In6PAs3Sb2 in P-4m2, Zn substituting for In (next to 4 As), 1 in 12
functional: GGA-PBEsol
calculated gap between filled and empty levels: 0.000 eV

Y<sub>2</sub>HfN<sub>3</sub> in P-3m1, no. 164
functional: r2SCAN+SOC
density of states within about 0.4 eV of the Fermi level: 0.181 states/eV per atom

Ta2W2MoSi10 in Fmm2
functional: WC
density of states within about 0.4 eV of the Fermi level: 0.219 states/eV per atom

RuBiAs(010) in P2<sub>1</sub>/c, no. 14, 9.7 Å thick film
functional: r2SCAN+SOC
density of states within about 0.2 eV of the Fermi level: 0.448 states/eV per atom

Sr4Fe4O11 in Cmmm, Se substituting for O (site 2 of 3), 1 in 22
functional: mBEEF
remark: not the ground state; doubtful: it includes the strain energy of another functional's geometry
substitution energy: 4.87 eV

indium(III) arsenate in Cmcm, no. 63, neutral Va<sub>As</sub> center, supercell of 36 atoms
functional: r²SCAN
net spin moment of the cell: 1 μB
largest spin moment on one atom: 0.309 μB

calcium nitride fluoride(001) in Fd-3m, no. 227, 9.9 Å thick film
functional: r2SCAN+D3(BJ)
surface energy: 0.87 J/m2

Mg<sub>2</sub>SeTe(11-20) in R3m, no. 160, 10.9 Å thick film
functional: TASK
ionization energy: 6.10 eV

Fe<sub>2</sub>Pt<sub>2</sub>Pd<sub>5</sub>(010) in C2/m, no. 12, 3.8 Å thick film
functional: HSE
remark: doubtful: the result may have an error that comes from the set-up or the analysis
largest spin moment on one atom: 3.725 μB

Y<sub>5</sub>Zn<sub>2</sub>Bi in I4/mcm, no. 140
functional: HSE12
density of states within about 0.4 eV of the Fermi level: 0.535 states/eV per atom

Hf2Nb2VC5 in R-3m, Ta substituting for Nb, 1 in 8
functional: PET-OMat-S (machine-learned potential)
substitution energy: -0.32 eV

TiV2NbO8 in Pm, F substituting for O (site 4 of 8), 1 in 16
functional: HISS
net spin moment of the cell: 6.998 μB
largest spin moment on one atom: 1.472 μB

MoCuAl2 in P4/mmm, In substituting for Al, 6.25% In
functional: r²SCAN
lattice constant a: 4.018 Å
lattice constant c: 3.511 Å
mean distance from the doped site to its 12 nearest neighbours: 2.779 Å
change in volume per atom: 1.529 %

V<sub>2</sub>W(10-10) in P-3m1, no. 164, 11.0 Å thick film
functional: r2SCAN+D3(BJ)
work function: 3.90 eV

InBiO<sub>2</sub>(10-10) in R-3m, no. 166, 8.7 Å thick film
functional: DFT-LDA
work function: 3.93 eV

Nb2W in I4/mmm, (001) surface, 14.6 Å film
functional: DFT-LDA
work function: 3.45 eV

ZrMnRh<sub>2</sub>(110) in Fm-3m, no. 225, 4.4 Å thick film
functional: GGA-PBEsol
surface energy: 1.92 J/m2

Co<sub>6</sub>BGe<sub>2</sub> in P-62m, no. 189, neutral Co<sub>Ge</sub> center, 27-atom simulation cell, with respect to the elemental phases
functional: GGA-PBEsol
formation energy: 0.75 eV

TaMo<sub>15</sub> in Pm-3m, no. 221
functional: vdW-DF2
density of states within about 0.4 eV of the Fermi level: 0.630 states/eV per atom

Cd<sub>2</sub>ZnSeTe<sub>2</sub> in Cm, no. 8
functional: DFT-LDA
remark: doubtful: it includes the strain energy of another functional's geometry
formation energy: -0.34 eV/atom

ferroelectric lithium tantalate in R3c, no. 161, Fe<sub>Li</sub> center, 1/8 substitution
functional: LAK
net spin moment of the cell: 3 μB
largest spin moment on one atom: 3.436 μB

silver antimony sulfide(010) in Pnma, no. 62, 9.6 Å thick film
functional: PBEsol+D3(BJ)
remark: doubtful: it includes the strain energy of another functional's geometry
surface energy: 0.61 J/m2

HfGe<sub>3</sub>Si<sub>2</sub>N<sub>8</sub> in C2/m, no. 12, neutral Ge<sub>Si</sub> center, supercell of 28 atoms
functional: r²SCAN
calculated widest gap near the Fermi level: 1.659 eV
calculated gap between filled and empty levels: 1.659 eV

TaNb<sub>2</sub>W<sub>8</sub>(001) in C2/m, no. 12, 20.6 Å thick film
functional: GGA-PBEsol
calculated band gap: 0.00 eV

Mg<sub>2</sub>Zn<sub>5</sub>STe<sub>6</sub> in R3m, no. 160, neutral Va<sub>Mg</sub> center (next to 1 S and 3 Te), 42-atom simulation cell, with respect to the elemental phases
functional: PET-OMAD-S (machine-learned potential)
formation energy: 3.20 eV

CrNi<sub>14</sub>Ga in P4/mmm, no. 123, neutral Va<sub>Ni</sub> center (site 3 of 5), 32-atom simulation cell, with respect to the elemental phases
functional: r²SCAN
formation energy: 1.66 eV

MgRhSb in F-43m, no. 216, Sn<sub>Mg</sub> center, 1/8 substitution
functional: TM
density of states within about 0.4 eV of the Fermi level: 0.553 states/eV per atom

Zr<sub>3</sub>Ti<sub>3</sub>FeSe<sub>2</sub> in P31m, no. 157
functional: r2SCAN+rVV10
calculated band gap: 0.00 eV

Co<sub>3</sub>PdNi<sub>2</sub>(11-20) in P-6m2, no. 187, 5.1 Å thick film
functional: r²SCAN
net magnetic moment: 1.31 μB/atom

Ca2Zn3InGa4 in C222, Na substituting for Ca, 1 in 6
functional: HSE
density of states within about 0.4 eV of the Fermi level: 0.271 states/eV per atom

TaSn<sub>3</sub>S<sub>8</sub> in P2/m, no. 10
functional: r²SCAN
density of states within about 0.4 eV of the Fermi level: 0.168 states/eV per atom

Hf2ZrTiO8 in P-42m, V substituting for Ti, 1 in 4
functional: GGA-PBEsol
substitution energy: 2.59 eV